Crystal	Space group	Method	Remark	Formation energy [eV per atom]
Ba6S3Se5Zr	Fmm2, no. 42	optB88-vdW	-	-2.1
LiKMoO4	I-4	DFT (PBEsol)	-	-2.1
AuBrClINa4	P2/m, no. 10	DFT (PBEsol)	-	-1.2
ordered GaP0.5Sb0.5	C2/m, no. 12	r2SCAN meta-GGA	doubtful: it includes the strain energy of another functional's geometry	0.0
ordered TiGa0.5Al0.5	Fm-3m, no. 225	DFT-LDA	-	-0.3
Sc2AgIn	Fm-3m	DFT (PBEsol)	-	-0.4
CNbW	P4/nmm, no. 129	DFT (PBEsol)	-	-0.4
LiTaTe2	P63/mmc	PET-OMat-S (machine-learned potential)	-	-0.6
AgHf2Mo	P4/mmm, no. 123	SCAN	-	-0.2
GeHf	Fm-3m, no. 225	HSE06 hybrid DFT	doubtful: it includes the strain energy of another functional's geometry	-0.7
FeTi5	P4/mmm, no. 123	MS2	doubtful: it includes the strain energy of another functional's geometry	-0.1
B2CaTe4	Cccm, no. 66	r2SCAN meta-GGA	-	-0.3